{"compound": "MnGa2F6", "space_group": "C2/c", "system": "(11-1) surface, ending in F (out of GaF4) over Ga, GaF3 (out of GaF4) and F, from the bulk band edges", "method": "r2SCAN+U", "ionization potential [eV]": 7.35}
{"compound": "bismuth vanadate", "space_group": "Pbcn, No. 60", "system": "(001) surface plane, O-terminated, with O and BiV beneath, from the bulk band edges", "method": "HSE", "ionization potential [eV]": 8.24}